formula; case; method; remark; result
elementary step MoO2I2* + H* → MoO2I* + HI* on Mo(321); -; harmonic transition-state theory on RPBE//rev-vdW-DF2; only an estimate, as no saddle converged; "log10 k_fwd (s⁻¹ per site, unit coverages) at 200 °C -10.2; log10 k_fwd (s⁻¹ per site, unit coverages) at 300 °C -6.0; log10 k_fwd (s⁻¹ per site, unit coverages) at 400 °C -3.1"
one nickel atom replacing titanium at a lattice site 1.3 Å below the terminating aluminum layer of the gamma-phase TiAl (110) surface; hkl relative to the axes of the 4-atom unit cell; rev-vdW-DF2; -; "height of Ni relative to the top atomic plane of the clean surface -1.28 Å; deviation of the nickel atom from the regular lattice position 0.04 Å; d_min(Ni–Al) 2.61 Å; d_min(Ni–Ti) 2.77 Å; partial charge on Ni from Bader analysis -1.22 e; maximum host-atom displacement Δr_max 0.18 Å"